Calculations on Ag3AuC4N4S4 (Pm) with r2SCAN (remark: doubtful: the cell and its end members may not have kept one structure) yield an AgCNS–AuCNS mixing energy (Pnnm endmembers as reference) of 8.927 meV atom⁻¹.